Calculated properties

| Crystal | Space group | Method | Mean distance from the Te site to its 4 nearest neighbours [Å] |
|---|---|---|---|
| C2F6Te | P21/m | rev-vdW-DF2 | 2.197 |
| Co4AsP3Te4 | Cm | DFT (r2SCAN) | 2.526 |